crystal & symmetry & system & functional & net moment change per monovacancy (ΔM$_{vac}$) [Bohr magnetons] \\
\hline
Be$_7$C$_2$N$_2$ & P-4m2, No. 115 & $\mathrm{V_{N}}^{0}$ defect & r2SCAN & 0.00 \\
Be3Ga2Hf3O12 & Ia-3d & neutral O vacancy & r2SCAN & 0.00 \\
Lu2AgZn & Fm-3m & neutral Zn vacancy & r2SCAN & 0.00 \\
KNiVO4 & R-3 & neutral O vacancy & r²SCAN+U & 0.00 \\
NaLiBe$_3$O$_4$ & C2/m, No. 12 & $\mathrm{V_{O}}^{0}$ defect & r2SCAN & 0.00 \\
TlSr$_2$ScV$_2$O$_{10}$ & P-1, No. 2 & $\mathrm{Vac_{O}}^{0}$ defect & B3LYP & 0.00 \\
Sc4Te4Se & C2/m & neutral Se vacancy & r²SCAN+rVV10 & 0.00 \\
TaPt$_2$ & Cmcm, No. 63 & $\mathrm{V_{Pt}}^{0}$ defect & r2SCAN & 0.00 \\
Zr3Al3C5 & P63/mmc & neutral Al vacancy & r2SCAN & 0.00 \\
BaLa$_2$In$_2$O$_7$ & P4$_2$/mnm, No. 136 & $\mathrm{V_{O}}^{0}$ defect & HSE06 & 0.00 \\
ZnCoS2 & I-42d & neutral S vacancy & r2SCAN & 0.00 \\
La3In5O12 & Ia-3d & neutral O vacancy & r2SCAN & 0.00 \\
Li2MnSc2O5 & C2/m & neutral O vacancy & r²SCAN+U & 0.00 \\
Sc$_2$Zr$_3$N$_6$ & C2/m, No. 12 & $\mathrm{V_{N}}^{0}$ defect & r2SCAN & 0.00 \\
NaCaCuSi & Pmn2$_1$, No. 31 & $\mathrm{V_{Cu}}^{0}$ defect & r2SCAN & 0.00 \\
TlSr$_2$NbO$_6$ & P2$_1$/c, No. 14 & $\mathrm{V_{O}}^{0}$ defect & PBEsol & 0.00 \\
ordered LiGa$_{0.25}$Al$_{0.75}$O$_2$ & R-3m, No. 166 & $\mathrm{V_{Al}}^{0}$ defect & r2SCAN & 3 \\
Ba$_2$PtSe & P6$_3$/mmc, No. 194 & $\mathrm{V_{Se}}^{0}$ defect & r²SCAN+rVV10 & 0.81 \\
CuBe$_2$GaSe$_4$ & I-4, No. 82 & $\mathrm{V_{Ga}}^{0}$ defect & r2SCAN & 2.43 \\
Li$_6$SrHf$_2$Zr$_2$N$_8$ & R-3m, No. 166 & $\mathrm{V_{N}}^{0}$ defect & r2SCAN & 0.00 \\
ZnZr2N3 & R3m & neutral Zn vacancy & r2SCAN & 0.00 \\
Ag$_4$TeO$_5$ & C2/c, No. 15 & $\mathrm{V_{O}}^{0}$ defect & r2SCAN & 0.00 \\
magnetoplumbite-type PbAl$_{12}$O$_{19}$ & - & $\mathrm{V_{O}}^{0}$ defect & r2SCAN & 0.00 \\
ordered Sc$_{0.25}$In$_{0.5}$Ga$_{0.25}$N & Pmn2$_1$, No. 31 & $\mathrm{V_{Ga}}^{0}$ defect & r2SCAN & 1 \\